Compound; Symmetry; Theory; Result
monoclinic phosphorus trioxide; P2_1/c; r²SCAN+rVV10; "in-plane electron mass 2.2 m_0; electron effective mass for density of states calculations 3.8 m_0; effective density of states in the conduction band at 300 K 1.9e+20 cm^-3; gap to the next-higher conduction band 0.00 eV; mh 1.6 m_0; in-plane effective mass of holes 1.8 m_0"
HgPuBr6; C2/m; r²SCAN+rVV10; "in-plane electron mass 4.0 m_0; electron effective mass for density of states calculations 5.7 m_0; effective density of states in the conduction band at 300 K 3.4e+20 cm^-3; energy separation to the next conduction band of the same spin 0.13 eV; spin splitting between the conduction band edges 1.20 eV; mh 1.5 m_0"
monoclinic ZrIBr; P2_1/m; r²SCAN+rVV10; "in-plane electron mass 0.59 m_0; electron effective mass for density of states calculations 1.8 m_0; effective density of states in the conduction band at 300 K 6.2e+19 cm^-3; gap to the next-higher conduction band 1.05 eV; mh 0.86 m_0; in-plane effective mass of holes 0.81 m_0"
monoclinic VSnBr4; P2/m; r²SCAN+U+rVV10; "in-plane electron mass 0.75 m_0; electron effective mass for density of states calculations 1.5 m_0; effective density of states in the conduction band at 300 K 4.5e+19 cm^-3; energy separation to the next conduction band of the same spin 0.46 eV; spin splitting between the conduction band edges 0.05 eV; mh 2.1 m_0"
monoclinic C8H7Co2O6P; Cc; r²SCAN+rVV10; "in-plane electron mass 35 m_0; electron effective mass for density of states calculations 15 m_0; effective density of states in the conduction band at 300 K 1.4e+21 cm^-3; energy separation to the next conduction band of the same spin 0.00 eV; spin splitting between the conduction band edges 0.26 eV; mh 8.3 m_0"
orthorhombic IrTaSe4; Pmn2_1; r²SCAN+rVV10; "in-plane electron mass 0.66 m_0; electron effective mass for density of states calculations 2.3 m_0; effective density of states in the conduction band at 300 K 8.7e+19 cm^-3; gap to the next-higher conduction band 0.00 eV; mh 2.3 m_0; in-plane effective mass of holes 2.1 m_0"
C4H6FKN2O6S; P-1; r²SCAN+rVV10; "in-plane electron mass 15 m_0; electron effective mass for density of states calculations 14 m_0; effective density of states in the conduction band at 300 K 1.3e+21 cm^-3; gap to the next-higher conduction band 0.01 eV; mh 17 m_0; in-plane effective mass of holes 16 m_0"
monoclinic Fe3LiCl8; C2/m; r²SCAN+U+rVV10; "in-plane electron mass 11 m_0; electron effective mass for density of states calculations 18 m_0; effective density of states in the conduction band at 300 K 1.9e+21 cm^-3; energy separation to the next conduction band of the same spin 0.00 eV; mh 6.0 m_0; in-plane effective mass of holes 4.0 m_0"
triclinic Si2Te2I; P-1; r²SCAN+rVV10; "in-plane electron mass 0.67 m_0; electron effective mass for density of states calculations 1.4 m_0; effective density of states in the conduction band at 300 K 4.1e+19 cm^-3; gap to the next-higher conduction band 0.28 eV; mh 0.60 m_0; in-plane effective mass of holes 0.45 m_0"
BiI2Cl; C2/m; r²SCAN+rVV10; "in-plane electron mass 0.49 m_0; electron effective mass for density of states calculations 0.92 m_0; effective density of states in the conduction band at 300 K 2.2e+19 cm^-3; gap to the next-higher conduction band 0.21 eV; mh 0.88 m_0; in-plane effective mass of holes 1.0 m_0"
orthorhombic ordered CuGe0.75Si0.25O3; Pmm2; r²SCAN+rVV10; "in-plane electron mass 3.0 m_0; electron effective mass for density of states calculations 8.4 m_0; effective density of states in the conduction band at 300 K 6.1e+20 cm^-3; energy separation to the next conduction band of the same spin 0.00 eV; mh 4.2 m_0; in-plane effective mass of holes 4.0 m_0"
monoclinic BiSbF8; P2_1/m; r²SCAN+rVV10; "in-plane electron mass 0.75 m_0; electron effective mass for density of states calculations 0.89 m_0; effective density of states in the conduction band at 300 K 2.1e+19 cm^-3; gap to the next-higher conduction band 0.66 eV; mh 5.5 m_0; in-plane effective mass of holes 3.8 m_0"
monoclinic IrI2Cl; C2/m; r²SCAN+rVV10; "in-plane electron mass 1.1 m_0; electron effective mass for density of states calculations 1.7 m_0; effective density of states in the conduction band at 300 K 5.4e+19 cm^-3; gap to the next-higher conduction band 0.24 eV; mh 2.5 m_0; in-plane effective mass of holes 2.2 m_0"
monoclinic CsC4O3SF9; P2_1; r²SCAN+rVV10; "in-plane electron mass 2.9 m_0; electron effective mass for density of states calculations 3.8 m_0; effective density of states in the conduction band at 300 K 1.9e+20 cm^-3; gap to the next-higher conduction band 0.00 eV; mh 7.9 m_0; in-plane effective mass of holes 5.3 m_0"
monoclinic Tl2RbSF; P2_1/m; r²SCAN+rVV10; "in-plane electron mass 0.40 m_0; electron effective mass for density of states calculations 1.0 m_0; effective density of states in the conduction band at 300 K 2.6e+19 cm^-3; gap to the next-higher conduction band 0.51 eV; mh 1.5 m_0; in-plane effective mass of holes 1.3 m_0"
monoclinic SnSrI4; C2/m; r²SCAN+rVV10; "in-plane electron mass 0.36 m_0; electron effective mass for density of states calculations 0.59 m_0; effective density of states in the conduction band at 300 K 1.1e+19 cm^-3; gap to the next-higher conduction band 0.71 eV; mh 1.0 m_0; in-plane effective mass of holes 0.93 m_0"
orthorhombic AlLiCs2P2; Ibam; r²SCAN+rVV10; "in-plane electron mass 0.52 m_0; electron effective mass for density of states calculations 0.88 m_0; effective density of states in the conduction band at 300 K 2.1e+19 cm^-3; gap to the next-higher conduction band 0.34 eV; mh 2.5 m_0; in-plane effective mass of holes 1.7 m_0"
OsBr6Cl2; P21/c; r²SCAN+rVV10; "in-plane electron mass 1.5 m_0; electron effective mass for density of states calculations 3.5 m_0; effective density of states in the conduction band at 300 K 1.7e+20 cm^-3; energy separation to the next conduction band of the same spin 0.10 eV; mh 2.7 m_0; in-plane effective mass of holes 1.8 m_0"
monoclinic PTeSe3; P2_1/c; r²SCAN+rVV10; "in-plane electron mass 2.1 m_0; electron effective mass for density of states calculations 1.9 m_0; effective density of states in the conduction band at 300 K 6.5e+19 cm^-3; gap to the next-higher conduction band 0.00 eV; mh 1.4 m_0; in-plane effective mass of holes 1.4 m_0"
triclinic SnUIn2Cl8; P-1; r²SCAN+rVV10; "in-plane electron mass 26 m_0; electron effective mass for density of states calculations 12 m_0; effective density of states in the conduction band at 300 K 1e+21 cm^-3; energy separation to the next conduction band of the same spin 0.00 eV; spin splitting between the conduction band edges 0.74 eV; mh 16 m_0"
monoclinic CaSb2F8; C2/m; r²SCAN+rVV10; "in-plane electron mass 1.3 m_0; electron effective mass for density of states calculations 0.90 m_0; effective density of states in the conduction band at 300 K 2.1e+19 cm^-3; gap to the next-higher conduction band 0.41 eV; mh 3.9 m_0; in-plane effective mass of holes 3.2 m_0"
orthorhombic PdSe8Cl2; Pbca; r²SCAN+rVV10; "in-plane electron mass 1.6 m_0; electron effective mass for density of states calculations 2.4 m_0; effective density of states in the conduction band at 300 K 9.4e+19 cm^-3; gap to the next-higher conduction band 0.00 eV; mh 2.2 m_0; in-plane effective mass of holes 2.0 m_0"
monoclinic Ca2O2H2IBr; Cm; DFT (r2SCAN); "in-plane electron mass 0.38 m_0; electron effective mass for density of states calculations 0.36 m_0; effective density of states in the conduction band at 300 K 5.5e+18 cm^-3; gap to the next-higher conduction band 1.33 eV; mh 1.0 m_0; in-plane effective mass of holes 0.67 m_0"
orthorhombic ordered TiI0.5Br0.5Cl; Pmn2_1; r²SCAN+U+rVV10; "in-plane electron mass 5.5 m_0; electron effective mass for density of states calculations 7.9 m_0; effective density of states in the conduction band at 300 K 5.5e+20 cm^-3; energy separation to the next conduction band of the same spin 0.00 eV; mh 10 m_0; in-plane effective mass of holes 7.0 m_0"
orthorhombic molybdenum trioxide; Cmcm; r²SCAN+rVV10; "in-plane electron mass 0.19 m_0; electron effective mass for density of states calculations 0.96 m_0; effective density of states in the conduction band at 300 K 2.3e+19 cm^-3; gap to the next-higher conduction band 0.12 eV; mh 1.7 m_0; in-plane effective mass of holes 1.1 m_0"
triclinic Zn2(BO3)(OH)·H2O; P1; r²SCAN+rVV10; "in-plane electron mass 0.49 m_0; electron effective mass for density of states calculations 0.49 m_0; effective density of states in the conduction band at 300 K 8.7e+18 cm^-3; gap to the next-higher conduction band 3.82 eV; mh 2.1 m_0; in-plane effective mass of holes 1.4 m_0"
monoclinic OsBr6F2; P2_1/c; r²SCAN+rVV10; "in-plane electron mass 1.4 m_0; electron effective mass for density of states calculations 3.5 m_0; effective density of states in the conduction band at 300 K 1.7e+20 cm^-3; energy separation to the next conduction band of the same spin 0.16 eV; mh 2.0 m_0; in-plane effective mass of holes 1.4 m_0"
HgPuCl6; C2/m; r²SCAN+rVV10; "in-plane electron mass 5.9 m_0; electron effective mass for density of states calculations 7.4 m_0; effective density of states in the conduction band at 300 K 5.1e+20 cm^-3; energy separation to the next conduction band of the same spin 0.16 eV; spin splitting between the conduction band edges 1.11 eV; mh 1.9 m_0"
orthorhombic C2H5ClZn; Pbca; r²SCAN+rVV10; "in-plane electron mass 0.95 m_0; electron effective mass for density of states calculations 0.97 m_0; effective density of states in the conduction band at 300 K 2.4e+19 cm^-3; gap to the next-higher conduction band 0.00 eV; mh 9.0 m_0; in-plane effective mass of holes 15 m_0"
monoclinic RuZnCl6; C2/m; r²SCAN+rVV10; "in-plane electron mass 3.7 m_0; electron effective mass for density of states calculations 6.9 m_0; effective density of states in the conduction band at 300 K 4.6e+20 cm^-3; energy separation to the next conduction band of the same spin 0.03 eV; mh 2.5 m_0; in-plane effective mass of holes 1.7 m_0"
monoclinic SnBiRbS3; P2_1/m; r²SCAN+rVV10; "in-plane electron mass 0.40 m_0; electron effective mass for density of states calculations 0.93 m_0; effective density of states in the conduction band at 300 K 2.2e+19 cm^-3; gap to the next-higher conduction band 0.61 eV; mh 1.5 m_0; in-plane effective mass of holes 2.5 m_0"
orthorhombic platinum diselenide; Pbca; r²SCAN+rVV10; "in-plane electron mass 0.47 m_0; electron effective mass for density of states calculations 1.4 m_0; effective density of states in the conduction band at 300 K 4.1e+19 cm^-3; gap to the next-higher conduction band 0.00 eV; mh 0.69 m_0; in-plane effective mass of holes 1.4 m_0"